Calculated properties

Compound & Symmetry & Case & Theory & Result \\
\hline
scheelite-type BaMoO$_4$ & - & interstitial chlorine atom (Cl$_\text{i}$) & r²SCAN, against HSE06's band edges & donor level below the CBM 3.63 eV; acceptor CTL w.r.t. VBM 1.95 eV; depth ΔE of the deepest defect level from the closer of E$_c$ and E$_v$ 1.95 eV \\
pyrochlore Tm$_2$Sn$_2$O$_7$ & - & - & hybrid DFT (HSE06) & crystal density 8.38 g cm⁻³; energy relative to the most stable decomposition products -27 meV atom⁻¹ \\
La$_{11}$ScIn$_8$Ga$_{12}$O$_{48}$ & C2 & - & r²SCANh & calculated minimum direct band gap 4.36 eV; crystal density 6.35 g cm⁻³; energy relative to the most stable decomposition products 13 meV atom⁻¹ \\
NaSi(001) slab & C2/c & - & r²SCAN+rVV10 & surface energy per unit area 0.4 J m⁻² \\
Ti$_4$In$_3$ & P6$_3$/m & - & DFT (r2SCAN) & bulk modulus 94 GPa \\
ordered BeTe$_{0.6}$Se$_{0.4}$ & I$\bar{4}$m2 & - & hybrid DFT (HSE06) & calculated minimum direct band gap 2.68 eV \\
GdNiGa$_2$(010) slab & Cmcm & - & DFT (r2SCAN) & surface energy per unit area 1.2 J m⁻² \\
Ca$_2$Ga$_2$O$_5$ & Ima2 & substitutional silver on the calcium site (Ag$_\text{Ca}$) & the study of a defect (r²SCAN, against HSE06's band edges) & defect formation energy at mid-gap under the most favorable growth conditions 1.14 eV; defect formation energy at mid-gap on the lowest-energy site under the most favorable growth conditions 1.14 eV \\